the elementary step CH2C(CH)C(CH2)CH2* + * → CH2C(C)C(CH2)CH2* + H* on RuAl(100) with Al termination was studied in r²SCAN+rVV10//rev-vdW-DF2 (remark: the same calculation in rev-vdW-DF2 missed its lab check), where its forward barrier E_a,fwd, referenced to the adsorbed reactant equals 1.13 eV. Within transition-state theory on PBE0-D3(BJ), the gas-phase reaction Ta(nBu)Cl4 → TaHCl4 + C4H8 (C4H8: 1-butene) (remark: not checked against measurements; the saddle lies below the separated products) is found to have a log10 of the high-pressure-limit rate constant in s⁻¹ at 200 °C of 2.3, a log10 of the high-pressure-limit rate constant in s⁻¹ at 300 °C of 4.2 and a log10 of the high-pressure-limit rate constant in s⁻¹ at 400 °C of 5.6. Within RPBE//r²SCAN+rVV10, the reaction Al* + 3 F* + Sn(acac)2(g) → Al vacancy + AlF2(acac)(g) + SnF(acac)(g) at a top Al atom (originally bonded to 2 O and 2 F) on amorphous Al2O3 with 7.2 F per nm² (1.11 nm² cell) (remark: r2SCAN+rVV10 missed its lab check on which materials etch; one patch of a glass that a learned potential made; the surface is metastable, as it has a lower form) is found to have an energy change of the overall reaction per etched atom of 0.30 eV. cubic Laves phase Al2Lu (Fd-3m) (r2SCAN structure) was studied in LAK + Boltzmann transport with a constant mean free path (remark: not checked against measurements), where its transverse orbital magnetoresistance Δρ/ρ at Bλ = 100 T nm (averaged over three axes) equals 1.5 %, its transverse orbital magnetoresistance Δρ/ρ at Bλ = 1000 T nm (averaged over three axes) equals 44 %, its three-axis-averaged longitudinal orbital magnetoresistance at Bλ = 100 T·nm equals 1.1 % and its three-axis-averaged longitudinal orbital magnetoresistance at Bλ = 1000 T·nm equals 28 %. Within r²SCAN ΔSCF on r²SCAN+rVV10 geometries, an O atom (bonded to 2 H, and to Ru of the surface) of intact adsorbed H2O on pristine Ru(0001) (coverage = 0.99/nm2) is found to have a BE(O 1s) relative to the Fermi edge with single-line experimental calibration of 533.22 eV. the aqueous equilibrium [Ba(H2O)9]²⁺ + NO3⁻ ⇌ [Ba(NO3)(H2O)8]⁺ + H2O (ligand, in any protonation state: nitrate) was studied in ωB97M-V/C-PCM//B3LYP-D4 with no outer waters (remark: the same calculation in ωB97M-V/SMD missed its lab check), where its log10 of the stability constant at 25 °C equals 0.5. An O atom (bonded to 3 Zn; to 1 In and 3 Zn without the defect; 2.39 Å from the defect) at interstitial H (charge -1; as a hydroxyl; nearest metals In at 2.4 Å, Zn at 2.5 Å, In at 2.6 Å, Zn at 2.6 Å and Ga at 3.5 Å) in In-Ga-Zn oxide (amorphous, 1:1:4 metal atomic ratio) was studied in DFT (r2SCAN) (remark: such values missed their lab check; a learned potential made the glass; it may ionize in a larger cell; metals trap two of the electrons, and in HSE06 such forms are almost never as stable as charge +1; the sign means little, as η is near 1), where its ¹⁷O NMR quadrupolar coupling parameter C_Q equals 2.29 MHz and its asymmetry parameter η of the electric field gradient tensor equals 0.93. polar orthorhombic (Pca21) Hf0.5Zr0.5O2 with Ti on 3.12% of the cation sites (cell relaxed to zero stress, single Zr16Hf15TiO64 SQS, all units switched together via the tetragonal structure) was studied in r²SCAN+rVV10 (remark: this method missed its lab check; real films switch at far lower fields), where its homogeneous-switching coercive field from the path's steepest slope, forward equals 13.9 MV/cm and its intrinsic coercive field from the maximum slope of the switching path, backward equals 13.6 MV/cm. Within DFT (r2SCAN), W on Si's site in 4H-SiC (P63mc) (on the quasi-cubic site of Si, net spin 0 μB at charge +2 and 1 μB at charge +1) (remark: this method missed its lab check) is found to have a (2+/+) defect level above the top of the valence band of 0.76 eV and a (2+/+) defect level below the bottom of the conduction band of 1.85 eV. An In atom (bonded to 5 O at 2.07 to 2.32 Å; 4.2 Å from the defect's centre; 0.3 Å into the amorphous InGaZnO4 from the interface) at an O vacancy with added H (charge +3; 1.8 Å into the amorphous InGaZnO4 from the interface) in a stack of a-SiO2/a-InGaZnO4 stack was studied in hybrid DFT (HSE06) (remark: one small model of the interface; includes a wider rearrangement of the stack; atoms move off their sites; the passivant doesn't stay bonded at the defect), where its ground-state IAO charge of In equals 1.31 e. a free-standing (100) film of 6 cation layers cut from antipolar orthorhombic (Pbca) Hf0.5Zr0.5O2 (indexed on a 10.0 × 5.2 × 5.1 Å cell, Hf and Zr in alternate planes, with 4 H2O taken up on each face per 27 Å² cell) was studied in r²SCAN+rVV10 (remark: not checked against measurements), where its ΔE vs. bulk m-phase (P21/c) and free H2O at 0 K equals -253.7 meV per cation and its parent bulk phase energy with the monoclinic (P21/c) bulk set to zero equals 21.6 meV per cation. Within r²SCAN+rVV10, monoclinic (P21/c) HfO2 with Sn on 6.25% of the cation sites (stress-free, one quasi-random Hf30Sn2O64 cell) is found to have an average clamped static dielectric constant of 17.2, a lowest eigenvalue of the clamped static dielectric tensor of 14.1, a middle eigenvalue of the static dielectric tensor at fixed strain of 17.9 and an ε_max^S (static, largest principal value) of 19.5. Within harmonic transition-state theory on optB88-vdW//rev-vdW-DF2, the reaction Ni(tmeda)Cl* + AlH(CH3)2Cl* → NiH(tmeda)Cl* + Al(CH3)2Cl* on Al/Ni-terminated NiAl(110) (tmeda: tetramethylethylenediamine) (remark: the same calculation in rev-vdW-DF2 missed its lab check on barriers; an earlier saddle may be higher; further bonds break past the saddle) is found to have a log10(k_f/s⁻¹) at 200 °C, per site at unit coverages of 12.7, a log10(k_f/s⁻¹) at 300 °C, per site at unit coverages of 12.6, a log10(k_f/s⁻¹) at 400 °C, per site at unit coverages of 12.5 and a log10 of the site-normalized backward rate constant in s⁻¹ at unit coverages, 300 °C of 6.7. Within LAK on r²SCAN geometries, a Ga atom (with a share of the trapped electrons; neighbours O at 1.90, 1.93, 2.05 and 2.19 Å; nearest metal Ga at 2.36 Å; 1.92 Å from the defect) at an O vacancy holding one H (charge -1; as H on metal; the missing O was bonded to 3 Ga; nearest metals Ga at 1.7 Å, Ga at 1.9 Å, Ga at 2.2 Å, Ga at 2.7 Å and Ga at 3.2 Å) in amorphous-phase Ga2O3 (remark: such values missed their lab check; a learned potential made the glass; metals trap two of the electrons, and in HSE06 such forms are almost never as stable as charge +1) is found to have a ⁷¹Ga quadrupole coupling constant (C_Q) of -31.1 MHz and an asymmetry parameter η of the electric field gradient tensor of 0.60. H⁻ production by DEA to gas-phase CHF2CHF2 with CHF2CF2 as the neutral fragment (parent molecule: 1,1,2,2-tetrafluoroethane) was studied in CCSD(T)//ωB97X-D3(BJ) (remark: not checked against measurements), where its reaction threshold energy from thermochemistry at 0 K equals 3.70 eV. the gas-phase ion-pair formation e⁻ + CoCl2(py) → CoCl2⁻ + pyridine⁺ + e⁻ (py: pyridine) was studied in r²SCAN-D4//ωB97X-D3(BJ) (remark: not checked against measurements), where its reaction threshold energy from thermochemistry at 0 K equals 7.62 eV.